Computed values

| compound | space group | system | method | remark | result |
|---|---|---|---|---|---|
| TiCoPtAl | R3m | neutral Ti-site vacancy, relative to the pure elements, supercell of 32 atoms | SevenNet-l3i5 (machine-learned potential) | - | defect formation energy 2.11 eV |
| CdAl4P4Se | R3m | neutral Al-site vacancy (site 4 of 4), relative to the pure elements, supercell of 40 atoms | SOGGA | - | defect formation energy 4.84 eV |
| Hf3AlN | Cmcm | - | r²SCAN+D3(BJ)-ATM | - | density of states within about 0.4 eV of the Fermi level 0.461 states/eV per atom |
| (001)-oriented Sc4CSn2 surface | I4/mmm | thickness t = 22.2 Å | HSE | doubtful: it includes the strain energy of another functional's geometry | surface energy 0.66 J/m2 |